Computed values

At the HSE06 ΔSCF on r2SCAN+rVV10 geometries level, an N atom (in C4H13N2Si; bonded to 2 C and Si, and to Si of the surface) of reacted SiH(NMe2)3 (split into C4H13N2Si (on Si) and C2H6N (on Si)) on clean Si(100)-p(2×2) with buckled dimers (adsorption density 0.85 nm⁻²) (remark: not checked against measurements; other products may be lower) shows a N 1s binding energy shift with respect to N bound to 2 C and one Si in gaseous tris(dimethylamino)silane of 1.49 eV.